Calculated properties

| Compound | Symmetry | Case | lab value | Method | Result |
|---|---|---|---|---|---|
| Zn4Cd2S3Te3 | Cm | - | - | HSE06@PBE | theoretical bandgap 1.3 eV |
| SnHfSr2O6 | P4/mmm | at p = 6 GPa | - | PET-OMat-S (machine-learned potential) | cell volume per atom 14 Å³ per atom |
| MgZnSn2O6 | R3 | at 4 GPa | - | PBEsol | static dielectric constant 12 |
| D03 AlFe3 | - | at p = 12 GPa | AlFe3 (Fm-3m) at ambient pressure: saturation moment per atom 1.3 μB | PBEsol | total magnetic moment per atom 1.4 μB/atom |